Calculated properties

At the r2SCAN level, Hf2Ru (I4/mmm) shows a phonon-limited basal-plane resistivity at 300 K of 20.74 uOhm cm, a 300 K lattice-scattering resistivity along c of 51.60 uOhm cm, an electron-phonon mass enhancement parameter λ of 0.506 and an electron MFP at 300 K of 4.490 nm.
At the r2SCAN level, MgLaPd2Al (I-4m2) shows a phonon-limited basal-plane resistivity at 300 K of 18.14 uOhm cm, a 300 K lattice-scattering resistivity along c of 35.03 uOhm cm, an electron-phonon mass enhancement parameter λ of 0.434 and an electron MFP at 300 K of 6.461 nm.
At the PBEsol level, ZrCoGa5 (P4/mmm) shows a phonon-limited basal-plane resistivity at 300 K of 12.91 uOhm cm, a 300 K lattice-scattering resistivity along c of 33.17 uOhm cm, an electron-phonon mass enhancement parameter λ of 0.365 and an electron MFP at 300 K of 8.930 nm.
At the r2SCAN level, MgLaAgAu (R3m) shows a phonon-limited basal-plane resistivity at 300 K of 18.02 uOhm cm, a 300 K lattice-scattering resistivity along c of 40.74 uOhm cm, an electron-phonon mass enhancement parameter λ of 0.465 and an electron MFP at 300 K of 5.883 nm.
According to PBEsol, Hf2TiN3 (I4/mmm) has a phonon-limited basal-plane resistivity at 300 K of 16.97 uOhm cm, a 300 K lattice-scattering resistivity along c of 38.08 uOhm cm, an electron-phonon mass enhancement parameter λ of 0.784 and an electron MFP at 300 K of 4.344 nm.
At the r2SCAN level, HfZrTiN2 (R3m) shows a phonon-limited basal-plane resistivity at 300 K of 50.38 uOhm cm, a 300 K lattice-scattering resistivity along c of 26.41 uOhm cm, an electron-phonon mass enhancement parameter λ of 0.373 and an electron MFP at 300 K of 5.445 nm.
According to PBEsol, HfAl2Si (I-4m2) has a phonon-limited basal-plane resistivity at 300 K of 16.55 uOhm cm, a 300 K lattice-scattering resistivity along c of 23.76 uOhm cm, an electron-phonon mass enhancement parameter λ of 0.213 and an electron MFP at 300 K of 14.05 nm.
According to r2SCAN, Y2Al2Se (R-3m) has a phonon-limited basal-plane resistivity at 300 K of 44.74 uOhm cm, a 300 K lattice-scattering resistivity along c of 48.71 uOhm cm, an electron-phonon mass enhancement parameter λ of 0.370 and an electron MFP at 300 K of 6.921 nm.
According to r2SCAN, MgGa2 (R32) has a phonon-limited basal-plane resistivity at 300 K of 18.18 uOhm cm, a 300 K lattice-scattering resistivity along c of 16.80 uOhm cm, an electron-phonon mass enhancement parameter λ of 1.421 and an electron MFP at 300 K of 4.560 nm.
According to r2SCAN, LaPdP (P-6m2) (remark: doubtful) has a phonon-limited basal-plane resistivity at 300 K of 64.39 uOhm cm, a 300 K lattice-scattering resistivity along c of 101.1 uOhm cm, an electron-phonon mass enhancement parameter λ of 0.263 and an electron MFP at 300 K of 8.249 nm.
According to r2SCAN, TaHfMo4 (P-3m1) (fixed TaNbMo4 cell) has a phonon-limited basal-plane resistivity at 300 K of 9.450 uOhm cm, a 300 K lattice-scattering resistivity along c of 9.273 uOhm cm, an electron-phonon mass enhancement parameter λ of 0.415 and an electron MFP at 300 K of 8.934 nm.
At the r2SCAN level, TiHfN2 (R-3m) shows a phonon-limited basal-plane resistivity at 300 K of 20.97 uOhm cm, a 300 K lattice-scattering resistivity along c of 25.08 uOhm cm, an electron-phonon mass enhancement parameter λ of 0.819 and an electron MFP at 300 K of 3.389 nm.